When a Ga atom (bonded to 4 O; 2.59 Å from the defect) at interstitial H (charge -1; as H on metal; nearest metals In at 1.9 Å, In at 2.2 Å, Ga at 2.6 Å, Ga at 2.6 Å and Zn at 2.8 Å) in amorphous InGaZnO4 is calculated with HSE06 on r2SCAN geometries (remark: such values missed their lab check; a learned potential made the glass; usually not the lowest form at this charge), the gallium-71 quadrupolar coupling C_Q is -10.4 MHz.
We ran LAK on r2SCAN geometries on a Ga atom (bonded to 5 O; 2.72 Å from the defect) at interstitial H (charge +1; as a hydroxyl; nearest metals Ga at 2.4 Å, Ga at 2.4 Å, Ga at 2.7 Å, Ga at 2.7 Å and Ga at 2.7 Å) in glassy Ga<sub>2</sub>O<sub>3</sub> (remark: such values missed their lab check; a learned potential made the glass) and found that its gallium-71 quadrupolar coupling C_Q is 16.2 MHz.